When Mg2Si(110)/HoAuSn(110) is calculated with r²SCAN+rVV10, the ideal work of separation is 2.20 J m⁻², the minimum distance across the interface d_min is 2.68 angstrom and the interfacial dipole energy is -0.357 eV.
We ran r²SCAN+rVV10 on P63/mmc Co(0001) on P42/nmc ZrO2(101) (remark: this method failed a lab check: work of separation) and found that its ideal work of separation is 1.37 J m⁻².